DFT results

Formula	Symmetry	Case	Functional	Largest displacement of a host atom [angstrom]
orthorhombic RuIn2	Fddd	neutral H_i, cell size N_atoms = 24	PBEsol	0.097
tetragonal germanium	I4_1/amd	neutral O_i, +0.5% biaxial strain in the (001) plane, 32-atom supercell	PBEsol	0.433
cubic ordered Al0.75In0.25P	P-43m	neutral Li_i, cell size N_atoms = 32	PBEsol	0.087
monoclinic ordered Hf0.5Zr0.5SeTe	Pm	neutral Se_i, cell size N_atoms = 24	PBE+D3(BJ)	0.464
trigonal Sr2CaF6	P-3m1	neutral Cu_i, cell size N_atoms = 36	LDA	0.065
tetragonal ordered AlP0.75As0.25	I-42m	neutral O_i, -0.5% biaxial strain in the (001) plane, 40-atom supercell	PBEsol	0.436
tetragonal PtNiCuAl3	P4mm	neutral Al_Cu, cell size N_atoms = 24	r²SCAN	0.227
trigonal CSi3	P3m1	neutral V_C (site 2 of 2), -0.5% biaxial strain in the (0001) plane, 32-atom supercell	PBEsol	1.351
Ge2STe	Cm	neutral Te interstitial, 36-atom cell	PBE	0.994
orthorhombic ordered W0.25Mo0.75Te2	Pmm2	neutral H_i, cell size N_atoms = 24	rev-vdW-DF2	0.163
trigonal Cd5ZnS2Se4	P3m1	neutral Zn_i, cell size N_atoms = 36	r²SCAN	0.131
icosahedral boron arsenide (B6As)	-	neutral O_i, cell size N_atoms = 56	PBEsol	0.418
trigonal In3NAsSb	P3m1	neutral N_i, cell size N_atoms = 24	PBE	0.926
P-Ti3AlC	-	neutral O_i, cell size N_atoms = 40	r²SCAN	0.216
GeSi3O8	Pmmm	neutral O interstitial, 36-atom cell	PBEsol	0.702
rhombohedral GaAlO3	R3c	neutral Li_i, cell size N_atoms = 40	PBEsol	0.290
tetragonal CaCrF4	I4/mcm	neutral V_F, cell size N_atoms = 24	r²SCAN	0.130
InTe	Fm-3m	neutral In interstitial, 32-atom cell	PBEsol	0.387
face-centered cubic copper	-	neutral O_i, cell size N_atoms = 27	LDA	0.156
tetragonal Th2SbN2	I4/mmm	neutral Th_i, -2% biaxial strain in the (001) plane, 25-atom supercell	PBEsol	0.629
trigonal InGa2N3	P3m1	neutral In_i, cell size N_atoms = 36	PBEsol	1.395
tetragonal gallium(III) phosphide	I-4m2	neutral P_i, +1.2% biaxial strain in the (001) plane, 32-atom supercell	PBE	0.765
monoclinic ordered Sn0.125Si0.875C	Pm	neutral Li_i, cell size N_atoms = 32	PBEsol	0.082
orthorhombic ordered Pt5Ga0.5Al0.5P	Pmmm	neutral Al_Pt (site 4 of 4), cell size N_atoms = 28	PBEsol	0.216